When the reaction Si-O + NH3 → Si-NH2 + H-O of one molecule with one Si-O bond in non-crystalline ZrSiO4 (site-averaged over 3 representative bonds) is calculated with PBE0-D3(BJ) on r2SCAN+rVV10 geometries (remark: barely checked against measurements; a learned potential made the glass; probably about 0.2 eV too low, to judge by coupled cluster on molecules; the search is unsure in glasses with a metal; includes the molecule's move from another atom, where it may react more easily; at some sites a higher saddle may lie on the way), the E_act with respect to the molecule's most favorable state next to the bond is 2.76 eV.

When the etch step (*CH2)2(*O)SiF + HF(g) + H2O(g) → (*CH2)2SiF2 + *OH + H2O(g) (HF breaking the Si-O back bond, with H2O as the proton's relay; CH2 in place of two of the site's O neighbours) on α-cristobalite SiO2(101) with 4.9 single silanols per nm² (1.63 nm² cell) is calculated with HSE06-D3(BJ)//r2SCAN+rVV10 with a ωB97M-V cluster correction (remark: r2SCAN+rVV10 missed its lab check on barriers; a higher saddle may lie on the way; a lower path may exist; the saddle covers only a later part of the step), the reaction barrier measured from the adsorbed initial state is 2.41 eV and the TS energy relative to isolated reactants is 1.15 eV.

We ran rev-vdW-DF2//r2SCAN+rVV10 on the etch step *Ga + *SbH2 + HCl(g) → *Ga-Cl + SbH3(g) (HCl turning SbH2 into SbH3; once the site has reacted with 2 HCl) on pristine GaSb(110) (simulation cell of 1.58 nm²) (remark: not checked against measurements; a higher saddle may lie on the way; the saddle covers only a later part of the step) and found that its reaction barrier measured from the adsorbed initial state is 0.61 eV and its TS energy relative to isolated reactants is 0.22 eV.

We ran RPBE//r2SCAN+rVV10 on the etch step (*Ge)SiH2(OH) + HCl(g) → *GeH + SiH2Cl(OH)(g) (HCl breaking the last Si-Ge back bond) on (111)-oriented germanium in which every top surface atom carries one H atom (simulation cell of 1.25 nm²) (remark: r2SCAN+rVV10 missed its lab check on barriers) and found that its reaction barrier measured from the adsorbed initial state is 1.49 eV, its TS energy relative to isolated reactants is 1.46 eV and its energy barrier for the back reaction from the adsorbed product complex is 2.14 eV.

When the etch step (*Ge)(*Si)Ge(OH)2 + H2O(g) + H2O(g) → (*Ge)Ge(OH)3 + *SiH + H2O(g) (H2O breaking the Ge-Si back bond, with a second H2O as the proton's relay; once the site has reacted with 1 H2O) on dimerized Si0.5Ge0.5(100)-(2×1) with all dimer atoms singly capped by hydrogen (the Ge whose 2.40 Å bond is severed, initially bonded to O (1.79, 1.80 Å), Si (2.40 Å) and Ge (2.44 Å), simulation cell of 1.22 nm²) is calculated with RPBE//r2SCAN+rVV10 (remark: r2SCAN+rVV10 missed its lab check on barriers; a lower path may exist; one random arrangement of the alloy), the reaction barrier measured from the adsorbed initial state is 2.45 eV, the TS energy relative to isolated reactants is 2.01 eV and the energy barrier for the back reaction from the adsorbed product complex is 1.45 eV.

We ran HSE06-D3(BJ)//r2SCAN+rVV10 with a CCSD(T) cluster correction on the etch step (*Si)SiF3 + Br(g) → *Si• + SiBrF3(g) (Br• breaking the last Si-Si back bond; once the site has reacted with 2 F2) on Si(110), with one F on each top Si atom (1.25 nm² cell) (remark: this method missed its lab check on barriers; a lower path may exist; semilocal DFT tends to lower or remove radicals' barriers) and found that its reaction barrier with respect to the adsorbed reactant is 0.81 eV and its highest overall barrier between any state and a later state, with the desorption step counted is 0.81 eV.

When the reaction WF6 → WF5* + F* (dissociative adsorption) on TiN(100) clean surface (A = 1.16 nm² per surface cell) is calculated with rev-vdW-DF2//r2SCAN+rVV10 (remark: r2SCAN+rVV10 missed its lab check on barriers; its electronic state is in doubt; the path was followed in a higher electronic state), the activation energy with respect to the adsorbed reactant is 0.58 eV, the ETS relative to separated reactants is -2.36 eV and the reverse activation energy is 1.72 eV.

We ran rev-vdW-DF2//r2SCAN+rVV10 on the reaction O-Si(OEt)3* + H2O → O-Si(OH)(OEt)2* + EtOH (co-reactant's ligand exchange; following O-H* + Si(OEt)4 → O-Si(OEt)3* + EtOH; the grafted Si is bonded to one O of the surface) on hydroxylated α-Al2O3(0001), with 15.3 bridging OH per nm² (1.37 nm² cell) (remark: r2SCAN+rVV10 missed its lab check on barriers) and found that its ΔE‡ relative to the adsorbed reactants is 1.54 eV, its TS energy relative to isolated reactants is 0.95 eV and its back-reaction barrier from the surface-bound products is 1.43 eV.

We ran rev-vdW-DF2//r2SCAN+rVV10 on the ligand transfer F* + TiCl4 → Cl* + TiFCl3, which hands Cl to a top Zr atom (originally bonded to 6 F; already with 1 Cl in place of as many F) on (100) face of β-ZrF4 (surface area of 1.54 nm² per cell) (remark: r2SCAN+rVV10 missed its lab check on barriers; a higher saddle may lie on the way; a lower path may exist) and found that its reaction barrier with respect to the adsorbed reactant is 0.93 eV, its transition state energy with respect to the separated reactants is 0.46 eV, its energy barrier of the back reaction from the adsorbed products is 0.56 eV and its highest overall barrier between any state and a later state, with the desorption step counted is 0.93 eV.

We ran rev-vdW-DF2//r2SCAN+rVV10 on the etch step (*N)(*O)2Si(OH) + H2O(g) → (*O)2Si(OH)2 + *NH (H2O breaking the Si-N back bond) on a-Si2N2O slab carrying 1.7 NH2, 3.4 OH and 3.4 NH per nm² of surface (four-coordinate Si site, Si-O = 1.62/1.63/1.63 Å and Si-N = 1.71 Å in the initial state, 1.71 Å bond dissociates, 1.18 nm² periodic cell) (remark: r2SCAN+rVV10 missed its lab check on barriers; a higher saddle may lie on the way; its edge-sharing tetrahedra may be unusually reactive; one patch of a glass that a learned potential made; one site of one small amorphous model; the surface is metastable, as it has a lower form) and found that its reaction barrier measured from the adsorbed initial state is 1.72 eV, its TS energy relative to isolated reactants is 0.77 eV and its reverse activation energy is 0.93 eV.

We ran HSE06-D3(BJ)//r2SCAN+rVV10 with a ωB97M-V cluster correction on the reaction N-H* + SiH3Me → N-SiH2Me* + H2 (first ligand exchange) on (0001) face of β-Si3N4 bearing 6.0 NH2 and 6.0 NH per 100 Å² (in-plane supercell area of 1.50 nm²) (remark: r2SCAN+rVV10 missed its lab check on barriers) and found that its ΔE‡ relative to the adsorbed reactants is 1.55 eV, its TS energy relative to isolated reactants is 1.22 eV, its back-reaction barrier from the surface-bound products is 2.00 eV and its overall barrier height including desorption, max(Ej − Ei) over all states i and later states j is 1.55 eV.

When the reaction Si-N + H2 → Si-H + H-N of one molecule with one Si-N bond in amorphous Hf2Si2O5N2 (at one 1.68 Å bond picked for a low transition state, with the attacked Si bonded to 2 O and 2 N, and the leaving N to 2 Si and 1 Hf at angles of 121° and 128° to the bond) is calculated with PBE0-D3(BJ) on r2SCAN+rVV10 geometries (remark: barely checked against measurements; a learned potential made the glass; other bonds change too; probably about 0.2 eV too low, to judge by coupled cluster on molecules; the search is unsure in glasses with a metal; includes the molecule's move from another atom, where it may react more easily; the attacked bond doesn't fully break), the E_act with respect to the molecule's most favorable state next to the bond is 1.16 eV.

When the reaction N-H* + ZrCl4 → N-ZrCl3* + HCl (first ligand exchange) on AlN(10-10) with every surface Al capped by one NH2 and every surface N by one H (in-plane supercell area of 0.93 nm²) is calculated with rev-vdW-DF2//r2SCAN+rVV10 (remark: r2SCAN+rVV10 missed its lab check on barriers; other bonds change too), the energy barrier from an intermediate is 0.47 eV, the TS energy relative to isolated reactants is -1.33 eV, the back-reaction barrier from the surface-bound products is 0.64 eV and the overall barrier height including desorption, max(Ej − Ei) over all states i and later states j is 1.58 eV.

When the etch step *YF3 + *O + HF(g) + H2O(g) → *YF3-F + *O-H + H2O(g) (HF splitting its H-F bond over YF3 and O, with H2O as the proton's relay) on fluorinated bixbyite-phase Y2O3(111), surface F density 9.3 nm⁻² (simulation cell of 1.94 nm²) is calculated with RPBE//r2SCAN+rVV10 (remark: not checked against measurements; the surface has many forms, and lower ones may exist), the reaction barrier measured from the adsorbed initial state is 1.26 eV, the TS energy relative to isolated reactants is 0.48 eV and the energy barrier for the back reaction from the adsorbed product complex is 0.49 eV.

When the ligand transfer F* + WCl6 → Cl* + WFCl5, which hands Cl to a top Hf atom (originally bonded to 6 F) on HfF4 (100) (surface area of 1.52 nm² per cell) is calculated with HSE06-D3(BJ)//r2SCAN+rVV10 (remark: r2SCAN+rVV10 missed its lab check on barriers), the reaction barrier with respect to the adsorbed reactant is 0.83 eV, the transition state energy with respect to the separated reactants is -0.10 eV and the energy barrier of the back reaction from the adsorbed products is 0.76 eV.

We ran r2SCAN on r2SCAN+rVV10 geometries on the reaction La-O + H2 → La-H + H-O of one molecule with one La-O bond in non-crystalline La2Si2O7 (one site selected for a low-lying transition state and product, d(La–O) = 2.36 Å, ∠La–O–La = 109° and 110° involving this bond, attacked La with 7 O neighbors, leaving O with 3 La) (remark: barely checked against measurements; a learned potential made the glass; probably about 0.2 eV too low, to judge by coupled cluster on molecules; the search is unsure in glasses with a metal; includes the molecule's move from another atom, where it may react more easily; the attacked bond doesn't fully break) and found that its E_act with respect to the molecule's most favorable state next to the bond is 0.34 eV.

We ran rev-vdW-DF2//r2SCAN+rVV10 on the reaction NH2N(CH3)2(g) → NH2* + N(CH3)2* (dissociative adsorption; NH2 goes to the As atom and N(CH3)2 to the Ga atom) at two bonded surface atoms (bare Ga and bare As) on bare GaAs(110) surface (A = 1.35 nm² per surface cell) (remark: r2SCAN+rVV10 missed its lab check on barriers; a spin crossing wasn't calculated) and found that its activation energy with respect to the adsorbed reactant is 1.34 eV, its ETS relative to separated reactants is 0.10 eV and its reverse activation energy is 1.13 eV.

When the reaction C2H5* + H* → C2H6(g) (recombinative desorption) at two top atoms that face each other across a trough (Al-C2H5 and Sb-H) on otherwise bare AlSb(110) (A = 1.61 nm² per surface cell) is calculated with HSE06-D3(BJ)//r2SCAN+rVV10 (remark: r2SCAN+rVV10 missed its lab check on barriers), the activation energy Ea is 0.98 eV and the reverse barrier height with respect to the products in their adsorbed state is 1.79 eV.

We ran rev-vdW-DF2//r2SCAN+rVV10 on the reaction O-In(acac)2* + H2O → O-In(OH)(acac)* + Hacac (co-reactant's ligand exchange; following O-H* + In(acac)3 → O-In(acac)2* + Hacac; the grafted In is bonded to two O of the surface) on amorphous InGaZnO4 with an areal OH density of 6.9 groups/nm² (A = 1.16 nm² per surface cell) (remark: r2SCAN+rVV10 missed its lab check on barriers; a higher saddle may lie on the way; one patch of a glass that a learned potential made) and found that its energy barrier from a local minimum to a saddle point, largest along the path is 1.09 eV and its ETS relative to separated reactants is 0.19 eV.

We ran r2SCAN+rVV10 on the reaction O-H* + O-Ta(NMe2)4* → (O)2Ta(NMe2)3* + HNMe2 (later ligand exchange; following O-H* + Ta(NMe2)5 → O-Ta(NMe2)4* + HNMe2; the grafted Ta is bonded to two O and one OH of the surface) on hydroxylated monoclinic HfO2(001) surface bearing 7.6 bridging OH per nm² (in-plane supercell area of 1.06 nm²) (remark: this method missed its lab check on barriers; a higher saddle may lie on the way) and found that its Ea is 0.20 eV and its back-reaction barrier from the surface-bound products is 1.14 eV.

We ran HSE06-D3(BJ)//r2SCAN+rVV10 on the ligand transfer F* + Zn(CH3)2 → CH3* + ZnF(CH3), which hands CH3 to a top Al atom (originally bonded to 5 F) on 5-fold site of α-AlF3(01-12) (surface area of 1.92 nm² per cell) (remark: r2SCAN+rVV10 missed its lab check on barriers; no saddle was found) and found that its reaction barrier with respect to the adsorbed reactant is 2.75 eV.

When the ligand transfer F* + TaCl5 → Cl* + TaFCl4, which hands Cl to a top Li atom (originally bonded to 5 F) on LiF (100) (surface area of 1.18 nm² per cell) is calculated with rev-vdW-DF2//r2SCAN+rVV10 (remark: r2SCAN+rVV10 missed its lab check on barriers; a higher saddle may lie on the way; a lower path may exist; the saddle may be that of another motion), the reaction barrier with respect to the adsorbed reactant is 0.84 eV, the transition state energy with respect to the separated reactants is -0.25 eV, the energy barrier of the back reaction from the adsorbed products is 0.51 eV and the highest overall barrier between any state and a later state, with the desorption step counted is 1.18 eV.

We ran r2SCAN+rVV10 on the ligand transfer F* + SiCl4 → Cl* + SiFCl3, which hands Cl to a top Sc atom (originally bonded to 5 F) on ScF3(100) (5-fold-coordinated site) (surface area of 1.62 nm² per cell) (remark: this method missed its lab check on barriers) and found that its reaction barrier with respect to the adsorbed reactant is 0.30 eV, its transition state energy with respect to the separated reactants is -0.37 eV and its energy barrier of the back reaction from the adsorbed products is 0.49 eV.

We ran r2SCAN+rVV10 on the ligand transfer F* + BBr3 → Br* + BFBr2, which hands Br to a top Zn atom (originally bonded to 5 F) on ZnF2 (110) (surface area of 1.65 nm² per cell) (remark: this method missed its lab check on barriers; a higher saddle may lie on the way; a lower path may exist) and found that its reaction barrier with respect to the adsorbed reactant is 0.39 eV, its transition state energy with respect to the separated reactants is -1.19 eV and its energy barrier of the back reaction from the adsorbed products is 0.09 eV.

We ran RPBE//r2SCAN+rVV10 on the etch step *Ru + *I → RuI(g) (the Ru is an adatom, and takes I from the terrace) on Ru(0001) with 1.0 I per nm² on its terrace (1.01 nm² cell) (remark: not checked against measurements; its electronic state is in doubt; the products lie above the transition state; the saddle covers only part of the step) and found that its energy barrier is 0.15 eV.

We ran r2SCAN+rVV10 on the reaction O-La(C5H5)2* + H2O → O-La(C5H5)(OH)* + CpH (co-reactant's ligand exchange; following O-H* + LaCp3 → O-La(C5H5)2* + CpH; the grafted La is bonded to one O and two OH of the surface) on hydroxylated hexagonal La2O3(0001) with a surface OH concentration of 10.0 × 10¹⁴ cm⁻² (A = 1.20 nm² per surface cell) (remark: this method missed its lab check on barriers; the barrier may be largely the molecule's release from another site; the reference surface relaxed to a lower form; the surface rearranged as it relaxed) and found that its activation energy with respect to the adsorbed reactant is 0.95 eV, its ETS relative to separated reactants is -0.08 eV, its reverse barrier height with respect to the products in their adsorbed state is 0.34 eV and its energetic span δE, max(Ej − Ei) with state j after state i, desorption included is 1.23 eV.

We ran HSE06-D3(BJ)//r2SCAN+rVV10 on the reaction O-H* + SiH3(NiPr2) → O-SiH3* + HNiPr2 (first ligand exchange) on hydroxylated anatase TiO2(001) with 4.7 terminal OH/nm² (A = 1.28 nm² per surface cell) (remark: r2SCAN+rVV10 missed its lab check on barriers; a barrierless path may exist; a higher saddle may lie on the way; the saddle covers only a later part of the step) and found that its activation energy from the start of the reaction path is 0.04 eV, its ETS relative to separated reactants is -0.97 eV and its energetic span δE, max(Ej − Ei) with state j after state i, desorption included is 0.55 eV.

We ran rev-vdW-DF2//r2SCAN+rVV10 on the reaction AsH2C(CH3)3(g) → AsHC(CH3)3* + H* (dissociative adsorption) at two atoms of one trimer (bare As and bare As) on (111)B-oriented InAs with a clean 2×2 surface (A = 1.92 nm² per surface cell) (remark: r2SCAN+rVV10 missed its lab check on barriers) and found that its activation energy with respect to the adsorbed reactant is 1.71 eV, its ETS relative to separated reactants is 1.28 eV, its reverse activation energy is 1.56 eV and its energetic span of the reaction path (largest rise from any state to a later one) is 1.71 eV.

When the reaction Ga(CH3)3(g) → Ga(CH3)2* + CH3* (dissociative adsorption; Ga(CH3)2 goes to the Sb atom and CH3 to the In atom) at two bonded surface atoms (bare In and bare Sb) on clean InSb(110) (1.80 nm² cell) is calculated with rev-vdW-DF2//r2SCAN+rVV10 (remark: r2SCAN+rVV10 missed its lab check on barriers), the activation energy with respect to the adsorbed reactant is 0.30 eV, the ETS relative to separated reactants is -0.21 eV, the reverse activation energy is 0.51 eV and the energetic span of the reaction path (largest rise from any state to a later one) is 0.30 eV.

When the reaction NH2N(CH3)2(g) → NH2* + N(CH3)2* (dissociative adsorption; NH2 goes to the In rest atom and N(CH3)2 to the In adatom) at an adatom and the nearest rest atom (bare In and bare In) on InN (0001) surface, 2×2, In adatoms, otherwise adsorbate-free (A = 1.30 nm² per surface cell) is calculated with HSE06-D3(BJ)//r2SCAN+rVV10 (remark: r2SCAN+rVV10 missed its lab check on barriers; its electronic state is in doubt; the surface has already gained unpaired spins), the activation energy with respect to the adsorbed reactant is 1.11 eV.

We ran HSE06-D3(BJ)//r2SCAN+rVV10 on the reaction C2H4(g) → C2H4* (addition to dangling bonds; one C atom bonds to each site) at the two atoms of one dimer (bare C and bare C) on otherwise H-covered diamond(001)-2×1 (1.01 nm² cell) (remark: r2SCAN+rVV10 missed its lab check on barriers) and found that its activation energy with respect to the adsorbed reactant is 1.65 eV, its ETS relative to separated reactants is 1.42 eV, its reverse activation energy is 4.82 eV and its energetic span of the reaction path (largest rise from any state to a later one) is 1.65 eV.

When the ligand transfer F* + SiCl4 → Cl* + SiFCl3, which hands Cl to a top Ga atom (originally bonded to 5 F) on non-crystalline GaF3 (surface area of 1.39 nm² per cell) is calculated with r2SCAN+rVV10 (remark: this method missed its lab check on barriers; one site of one small amorphous model), the reaction barrier with respect to the adsorbed reactant is 0.38 eV, the transition state energy with respect to the separated reactants is -0.14 eV, the energy barrier of the back reaction from the adsorbed products is 1.20 eV and the highest overall barrier between any state and a later state, with the desorption step counted is 0.44 eV.